Computed values

According to LAK on r2SCAN geometries, an H atom (neighbours Zn at 1.69 Å (which has 4 O), Ga at 2.10 Å (4 O); nearest O at 2.20 and 2.25 Å) with the most spin in its sphere at interstitial H (charge 0; as H on metal; nearest metals Zn at 1.7 Å, Ga at 2.1 Å, Zn at 2.8 Å, Ga at 3.2 Å and In at 3.4 Å) in amorphous InGaZnO4 (cooled at 3 K/ps) (remark: a learned potential made the glass; this form is never the stable one in HSE06) has an isotropic ¹H hyperfine coupling of 876 MHz, a principal ¹H hyperfine value (smallest in size) of 874 MHz, a principal ¹H hyperfine value (middle in size) of 876 MHz and a principal ¹H hyperfine value (largest in size) of 879 MHz. At the r2SCAN level, diffusion of the interstitial C along the (211) twin boundary in θ-CuAl2 (remark: not checked against measurements) shows a segregation energy from the same defect in bulk CuAl2 (negative if bound) of -0.20 eV. According to r2SCAN-D4/SMD//B3LYP-D4 with 12 explicit outer waters, [Ga(H₂O)₆]³⁺(aq) + C₂H₈N₂(aq) ⇌ [Ga(C₂H₈N₂)(H₂O)₄]³⁺(aq) + 2 H₂O (ligand, in any protonation state: ethylenediamine) (remark: the same calculation in ωB97M-V/SMD missed its lab check; the method's mean absolute error on like measurements is 1.9 log units; a structure keeps a stray imaginary mode) has a log10 of the binding constant at 25 °C of 12.3. According to r2SCAN+rVV10, the reaction Hf(NMe2)4 → C8H23HfN4* + H* (by C-H scission; Hf(NMe2)4 = tetrakis(dimethylamido)hafnium) at a full inhibitor layer of 1,2,4-triazole (bound by triazole → C2H3N3*; 3.8 per nm²) on bare Ru(0001) (1.57 nm² cell) has a Bader charge of the reacting Ru atom at the transition state of 0.07 e, a Bader charge of the reacting C atom at the transition state of 0.48 e and a Bader charge of the reacting H atom at the transition state of -0.15 e. According to HSE06 on r2SCAN geometries, an In atom (bonded to 5 O; 3.67 Å from the defect) at an O vacancy (charge +2; the missing O was bonded to 1 Ga and 3 Zn; nearest metals Ga at 1.8 Å, Zn at 2.0 Å, Zn at 2.2 Å, Zn at 2.7 Å and In at 3.6 Å) in amorphous multicomponent oxide with In, Ga and Zn cations in a mole ratio of 2:1:2 (remark: such values missed their lab check, which had only other elements; a learned potential made the glass) has a quadrupole coupling C_Q of ¹¹⁵In of 225 MHz. At the HSE06-D3(BJ)//r2SCAN+rVV10 level, the reaction O-H* + SiPh(OMe)3 → O-SiPh(OMe)2* + MeOH (first ligand exchange) on OH-covered a-SiO₂ with 4.1 OH nm⁻² (1.45 nm² supercell) (remark: not checked against measurements; one patch of a glass that a learned potential made) shows an adsorption energy before reaction (negative if bound) of -1.64 eV, a reaction energy (from the separated reactants to the separated products) of -1.12 eV, a reaction energy (from the separated reactants to the separated products, at the best site found) of -1.21 eV, a reaction energy (from the separated reactants to the adsorbed products, before desorption) of -1.48 eV and a desorption energy of the gaseous product of 0.37 eV. According to RPBE, rhodium metal (Rh) (Fm3̄m) (under uniaxial tension along [111], all other stress components relaxed) has a true tensile stress (at 1% tensile strain) of 4.08 GPa, a true tensile stress (at 2.5% tensile strain) of 9.67 GPa, a true tensile stress (at 5% tensile strain) of 17.5 GPa and a true tensile stress (at 7.5% tensile strain) of 23.5 GPa. At the RPBE//rev-vdW-DF2 level, the decomposition of surface-bound CCHCHCHC to surface-bound CHCHC and CHC on aluminum-terminated Al₃Ti(110) shows an activation barrier from the adsorbed reactant of 1.27 eV.